Calculated properties

gas-phase reaction La(OEt)3 + H2O → La(OH)(OEt)2 + EtOH by PBE0-D3(BJ) (remark: not checked against measurements; the saddle lies below the separated products; the reactants first form a complex; the barrier from the reactants' complex may be much higher) → one-step enthalpic barrier at 298 K, measured from the isolated reactants -64.9 kJ/mol, entropy change from separated reactants to the transition state of one step (298 K, 1 bar) -157 J/(mol K)
gas-phase reaction SiH2I2 → SiHI + HI by PBE0-D3(BJ)//ωB97M-V (remark: not checked against measurements; the saddle lies below the separated products) → enthalpy of activation, ΔH‡, at T = 298 K for one step 224.8 kJ/mol
gas-phase reaction RuCp(dmpd) + NH3 → Ru(dmpd)(NH2) + CpH, dmpd: 2,4-dimethylpentadienyl by PBE0-D3(BJ) (remark: not checked against measurements; the saddle lies below the separated products; the barrier from the reactants' complex may be much higher) → one-step enthalpic barrier at 298 K, measured from the isolated reactants 173.3 kJ/mol, entropy change from separated reactants to the transition state of one step (298 K, 1 bar) -164 J/(mol K)
gas-phase reaction ZnHCl → Zn + HCl by CCSD(T)//PBE0-D3(BJ) (remark: not checked against measurements) → enthalpy of activation, ΔH‡, at T = 298 K for one step 280.3 kJ/mol
the gas-phase reaction Si2Cl6 → SiCl4 + SiCl2 by rev-vdW-DF2//PBE0-D3(BJ) (remark: the same calculation in ωB97M-V missed its lab check on main-group barriers) → ΔH‡ at 298 K for one step 169.7 kJ/mol
gas-phase reaction PH2(hmds) → PH + SiMe3(NHSiMe3), hmds: bis(trimethylsilyl)amido by PBE0-D3(BJ) (remark: not checked against measurements; the products need a change of spin) → enthalpy of activation, ΔH‡, at T = 298 K for one step 218.9 kJ/mol, ΔS‡ (298 K, 1 bar), one step 5 J/(mol K)
homogeneous gas reaction MoOCl₃ + CH₃OH → Mo(CH₃O)(OH)Cl₃ (addition route) by ωB97M-V//ωB97X-D3(BJ) (remark: not checked against measurements) → doublet TS enthalpy relative to isolated reactants (T = 298 K) 67.4 kJ/mol
gas-phase reaction TiEt4 + H2S → TiEt3(SH) + C2H6 by ωB97M-V//PBE0-D3(BJ) (remark: not checked against measurements; the barrier from the reactants' complex may be much higher) → one-step enthalpic barrier at 298 K, measured from the isolated reactants 34.7 kJ/mol, Gibbs free energy of activation at 298 K and 1 bar (one step, relative to separated reactants) 88 kJ/mol, Gibbs free energy of activation at 500 K and 1 bar (one step, relative to separated reactants) 123 kJ/mol, Gibbs free energy of activation at 700 K and 1 bar (one step, relative to separated reactants) 158 kJ/mol
the gas-phase reaction SiHBr3 → SiBr2 + HBr by r2SCAN-D4//PBE0-D3(BJ) (remark: the same calculation in ωB97M-V missed its lab check on main-group barriers) → ΔH‡ at 298 K for one step 231.2 kJ/mol
gas-phase reaction SiH₃N(CH₃)₂ + N₂H₄ → SiH₃NHNH₂ + HN(CH₃)₂ by r2SCAN-D4//ωB97X-D3(BJ) (remark: the same calculation in ωB97M-V missed its lab check on activation energies) → enthalpy of the singlet transition state relative to the separated reactants at 298 K 77.1 kJ/mol
gas-phase reaction Hf(N(CH3)2)3Cp + SiH3NHSiH3 → Hf(N(SiH3)2)(N(CH3)2)3 + CpH, second reactant: a molecular model of an imide bridge; surface modeled: silicon nitride by ωB97M-V//ωB97X-D3(BJ) (remark: not checked against measurements) → enthalpy of the singlet transition state relative to the separated reactants at 298 K 100.1 kJ/mol
the gas-phase reaction Sn(OMe)4 + H2O → Sn(OH)(OMe)3 + MeOH by ωB97M-V//PBE0-D3(BJ) (remark: not checked against measurements; the saddle lies below the separated products; the reactants first form a complex; the barrier from the reactants' complex may be much higher) → one-step enthalpic barrier at 298 K, measured from the isolated reactants -16.4 kJ/mol, Gibbs free energy of activation at 298 K and 1 bar (one step, relative to separated reactants) 32 kJ/mol, Gibbs free energy of activation at 500 K and 1 bar (one step, relative to separated reactants) 64 kJ/mol, Gibbs free energy of activation at 700 K and 1 bar (one step, relative to separated reactants) 95 kJ/mol